{"compound": "Ba2CdHfO5", "space_group": "Pmma, No. 51", "method": "r2SCAN", "bulk modulus [GPa]": 115}
{"compound": "HfTi2Hg4", "space_group": "I4/mmm, No. 139", "method": "r2SCAN", "bulk modulus [GPa]": 102}
{"compound": "SrBe2As2", "space_group": "P-3m1, No. 164", "method": "r2SCAN", "bulk modulus [GPa]": 70}
{"compound": "tetragonal BiOBr", "method": "LDA", "bulk modulus [GPa]": 46}
{"compound": "MgIn5Nb6O24", "space_group": "P-1", "method": "r2SCAN", "bulk modulus [GPa]": 171}
{"compound": "MgRuSb", "space_group": "F-43m, No. 216", "method": "r2SCAN", "bulk modulus [GPa]": 111}
{"compound": "Mn3Sb", "space_group": "P6_3/mmc, No. 194", "method": "r2SCAN", "bulk modulus [GPa]": 65}
{"compound": "CuFeO(PO4)", "space_group": "Pnma, No. 62", "method": "r²SCAN+U", "bulk modulus [GPa]": 149}
{"compound": "LiGaAlSbO6", "space_group": "Pna2_1, No. 33", "method": "r²SCAN+rVV10", "bulk modulus [GPa]": 147}
{"compound": "Co6O7", "space_group": "C2/m, No. 12", "method": "r²SCAN+U+rVV10", "bulk modulus [GPa]": 135}
{"compound": "Cs2AuTi9N12", "space_group": "P-1, No. 2", "method": "r2SCAN", "bulk modulus [GPa]": 58}
{"compound": "MnAl30GeO48", "space_group": "P1, No. 1", "method": "r2SCAN", "bulk modulus [GPa]": 252}
{"compound": "Sb3SeS3", "space_group": "P-1, No. 2", "method": "r²SCAN+D4", "bulk modulus [GPa]": 14}
{"compound": "MgFeO2", "space_group": "I41/amd", "method": "r2SCAN", "bulk modulus [GPa]": 174}
{"compound": "Cu2ZnO4", "space_group": "Fd-3m, No. 227", "method": "r2SCAN", "bulk modulus [GPa]": 185}
{"compound": "LiZn2AlTe4", "space_group": "I-42m, No. 121", "method": "r2SCAN", "bulk modulus [GPa]": 40}